Within r2SCAN+rVV10, Pb2ZnF6 in Cmce is found to have a computed energy band gap of 4.59 eV.
Within r2SCAN+rVV10, Mn5FeGe2 in P-4m2 is found to have a net spin moment of 0.41 μB/atom.
Within HSE, orthorhombic titanium nitride fluoride in Pmmn, no. 59 is found to have a net spin moment of 0.00 μB/atom.
tetragonal LiLaTe2 in I41/amd, no. 141 was studied in r2SCAN+rVV10, where its density ρ equals 5.19 g/cm3, its E_hull (compound itself excluded from the hull) equals 52 meV atom⁻¹ and its cohesive energy equals 4.28 eV/atom.
monoclinic CaPb2TeO6 in P21/c, no. 14 was studied in r²SCAN, where its bulk modulus B equals 96 GPa.
Within r2SCAN+rVV10, hexagonal K2LiP in P63/mmc, no. 194 is found to have a computed energy band gap of 1.08 eV.
monoclinic Bi3CoRu3O13 in Cm, no. 8 was studied in r²SCAN, where its density ρ equals 7.76 g/cm3, its E_hull (compound itself excluded from the hull) equals 28 meV atom⁻¹, its cohesive energy equals 4.57 eV/atom and its DOS at EF equals 0.12 per eV per atom.
tetragonal MgBe2F6 in I-42m, no. 121 was studied in GGA-PBE, where its atomic volume equals 22.0 Å³ per atom.
Within r2SCAN+U, monoclinic Li2CrV3O8 in C2/m, no. 12 is found to have a ΔHf of -2.46 eV/atom.
Ta6OsC3 in P63/mmc was studied in GGA-PBE, where its computed energy band gap equals 0.00 eV.
tetragonal ZrTiGe in I4/mmm, no. 139 was studied in GGA-PBE, where its atomic volume equals 18.2 Å³ per atom.
Within GGA-PBEsol, CsLaRu2O7 in P4/mmm is found to have a maximum atomic magnetic moment μ_max of 0.98 μB, a saturation magnetisation μ_0M_s of 0.00 T, a magnitude of the spin polarization at the Fermi level of 0.0 % and an energy advantage of parallel spin alignment over the best alternative arrangement of -11 meV per magnetic atom.
rhombohedral Lu2Fe3Co in R-3m, no. 166 was studied in r²SCAN, where its net spin moment equals 1.16 μB/atom.
Within r²SCAN, CoNi2Al4 in P4/mmm is found to have a ΔHf of -0.56 eV/atom.
Within HSE, triclinic BeVAsO6 in P1, no. 1 is found to have a computed energy band gap of 4.17 eV.
Ti2NbMo2Sb4 in Cm (no spin) was studied in r²SCAN, where its density ρ equals 7.77 g/cm3, its cohesive energy equals 4.46 eV/atom and its DOS at EF equals 0.589 per eV per atom.